First-principles data

- monoclinic RhTeCl (C2/m): r²SCAN+rVV10 density 6.17 g/cm³, E$_{coh}$ 3.91 eV atom⁻¹
- LiZnAs (P63mc): HSE06 calculated bandgap 1.4 eV; vs measured: LiZnAs (F-43m): band gap 1.51 eV
- Ag4CuI4Br (I4): r2SCAN electronic dielectric permittivity ε$_{el}$ (r2SCAN meta-GGA) 6.70
- orthorhombic Cu$_3$TiTe$_2$S$_2$ (Cmm2): r2SCAN V/N 23 Å^3/atom
- Lu3In3SiF22 (Fm-3m): r2SCAN V/N 16 Å^3/atom
- Cs2Cl3 (P42/mnm): r²SCAN+rVV10, from the optical spectrum intraband plasma energy ħω_p 1.78 eV
- AlB2-type LuB$_2$ (P6/mmm): phonons alone in r²SCAN, at 300 K electron MFP at 300 K from r²SCAN 11.9 nm
- hexagonal Cs$_2$Ni$_3$As$_3$ (P-6m2): r²SCAN+rVV10 E$_f$ -0.4 eV atom⁻¹
- triclinic SnICl$_2$ (P-1): r²SCAN+rVV10 net spin moment 0.0 Bohr magnetons per atom
- trigonal InGaTeO$_6$ (P312), gap: HSE06, wavelength: 1064, thickness: 500: r2SCAN calculated Kane energy parameter of the lowest vertical band-to-band transition 1.43 eV
- orthorhombic Na$_2$BeFeF$_6$ (Immm): r²SCAN+U max. atomic moment 3.46 Bohr magnetons, saturation magnetisation μ_0M_s 0.00 T, energy by which FM order is favored over the best competing order -1 meV per magnetic atom
- AuTh2N2 (I4/mmm): phonons alone in PBEsol, at 300 K 300 K mean free path of conduction electrons 10.5 nm
- half-Heusler LiMgN: vdW-DF3-opt2 V/N 10 Å^3/atom
- monoclinic Na$_5$(CN$_2$)$_2$(N$_3$) (Cm): HSE06 calculated min. direct gap 4.42 eV
- cubic CaAcTl$_2$ (Fm-3m): r2SCAN E$_f$ -0.5 eV atom⁻¹
- tetragonal RbTlBr$_2$ (P4/mmm): r²SCAN+rVV10 E$_f$ -1.5 eV atom⁻¹